Compound	Symmetry	Method	Result
Ba8O7(O2)	I4/mmm	r2SCAN	density 5.87 g cm⁻³; decomposition energy (negative if stable) 30 meV/atom; E_coh 5.07 eV/atom
Zr3W2N6	R-3m	r2SCAN	density 9.26 g cm⁻³; E_coh 6.60 eV/atom; density of states at the Fermi level 0.40 per eV per atom
PbSbTeSeI	R-3m	r2SCAN+rVV10	density 6.53 g cm⁻³; decomposition energy (negative if stable) 17 meV/atom; E_coh 2.94 eV/atom
Li2TiN2	P42/nmc	r2SCAN	density 2.96 g cm⁻³; decomposition energy (negative if stable) 91 meV/atom; E_coh 4.64 eV/atom
La5Co12Al54	P6/mmm	r2SCAN	density 3.87 g cm⁻³; decomposition energy (negative if stable) 6 meV/atom; E_coh 4.20 eV/atom; density of states at the Fermi level 0.12 per eV per atom
SrLa7Cr4Ru4O24	Pm	r2SCAN	density 7.06 g cm⁻³; decomposition energy (negative if stable) 19 meV/atom; E_coh 6.16 eV/atom; density of states at the Fermi level 0.14 per eV per atom
Li3InV2O8	C2/m	r2SCAN	density 3.85 g cm⁻³; decomposition energy (negative if stable) 16 meV/atom; E_coh 5.22 eV/atom
Li2SrOsSi	P4/nmm	r2SCAN	density 4.68 g cm⁻³; decomposition energy (negative if stable) 46 meV/atom; E_coh 3.80 eV/atom; density of states at the Fermi level 0.59 per eV per atom